Computed values

the gas-phase dissociation RhCp(vtms)(CO)⁻ → Rh(vtms)(CO)⁻ + Cp (vtms: vinyltrimethylsilane) was studied in ωB97M-V//ωB97X-D3(BJ) (remark: not checked against measurements), where its dissociation energy at 0 K equals 2.15 eV. Within ωB97M-V//ωB97X-D3(BJ), the gas-phase dissociation Mg(OH)(hfac)⁻ → Mg(hfac) + OH⁻ (hfac: hexafluoroacetylacetonato) (remark: not checked against measurements) is found to have a dissociation energy at 0 K of 5.14 eV.